Calculated properties

* monoclinic Ag4Cu3 (C2/m), (001) face, 22.6 Å thick: HISS (remark: doubtful: it includes the strain energy of another functional's geometry) surface energy per unit area 0.94 J/m^2
* FeCo3 (Pm-3m): MACE-MPA-0 (machine-learned potential) average volume per atom 11.3 Å³ per atom
* monoclinic Ba2CaTaO6 (C2/m), (010) face, 5.9 Å thick: PBEsol mean density of states in a window of roughly ±0.2 eV centred on E_F 0.968 states/eV per atom
* monoclinic Ni3Al8 (C2/m), neutral Ni vacancy (next to 12 Al), supercell of 33 atoms, under aluminum-rich conditions: LDA (remark: doubtful: it includes the strain energy of another functional's geometry) formation energy E_f 0.42 eV
* monoclinic KP2BiSe6 (P2_1), Sn dopant on a Bi site, 1 out of 4: PBEsol (remark: doubtful: the moment doesn't fit the electron count, so bands are partly filled on this k-mesh) total spin magnetic moment of the cell 0.867 μ_B, maximum atom-resolved spin moment 0.104 μ_B
* CaC2N2S2 (C2/c): HSEsol calculated electronic band gap 4.50 eV
* tetragonal ordered W1.5Mo1.5Ni (P4mm), neutral Ni vacancy (next to 8 Mo and 4 W), 32-atom supercell: r²SCAN mean density of states in a window of roughly ±0.4 eV centred on E_F 0.849 states/eV per atom
* rhombohedral Zr3Ta3Ir2 (R32): PET-OMat-S (machine-learned potential) bulk elastic modulus 175 GPa
* Hf3ZrTa4Nb4 (Cm): r²SCAN average volume per atom 19.3 Å³ per atom
* MnFe2PdNi2, (110)-oriented film, thickness ~7 Å, Pt replacing the outermost Mn atoms: HSE06 mean density of states in a window of roughly ±0.2 eV centred on E_F 0.235 states/eV per atom, near-E_F spin polarization -13.13 %, maximum atom-resolved spin moment 4.139 μ_B
* GaAl3P2As2 (Amm2): PBEsol+D3 bulk elastic modulus 82 GPa
* trigonal BaMg2PNO8 (P3): HSE06 ΔE_f -2.12 eV/atom
* trigonal Zr3FeAl3Si2 (P31m): PBEsol mean density of states in a window of roughly ±0.4 eV centred on E_F 0.653 states/eV per atom
* orthorhombic MgLaRhSi2 (F222): PBEsol (remark: doubtful: it relaxed to a cell whose proportions differ from the given one's by over 8%) mean density of states in a window of roughly ±0.4 eV centred on E_F 0.491 states/eV per atom, G_VRH 62.76 GPa, Young's modulus E in the Hill approximation 158.7 GPa, elastic tensor component C11 164.4 GPa, elastic tensor component C12 88.16 GPa, elastic tensor component C13 77.51 GPa
* hexagonal ScIrSn (P-62m), (10-10) face, 19.5 Å thick: BEEF-vdW E_vac − E_F 4.23 eV
* cubic Ba2ZnIn (Fm-3m): HSE06 (remark: doubtful: it includes the strain energy of another functional's geometry) ΔE_f -0.30 eV/atom